Computed values

Compound; Space group; System; Method; Result
La3Ni13B2; P6/mmm; dilute oxygen on the boron site; r²SCAN; "heat of solution at saturation 4.24 eV; change of volume -0.2 Å³ per solute atom"
InAl7N8; Cm; Dy on In's site; r2SCAN with HSE06 band edges; emission width at 300 K (electron capture at charge +1) 0.53 eV
hafnium zirconate; Pc; defect pair of an oxygen vacancy and tantalum on the hafnium site, an ordered alloy; HSE; "transition level above valence band (-1/-2) 4.86 eV; transition level below conduction band (-1/-2) 0.73 eV; transition level above valence band (-2/-3) 5.01 eV; transition level below conduction band (-2/-3) 0.57 eV"
Ca3Cu2Zn2As4; P-3m1; zinc-on-copper antisite defect, in the growth that favours it most; r2SCAN with HSE06 band edges; formation energy with Fermi level in mid gap 0.84 eV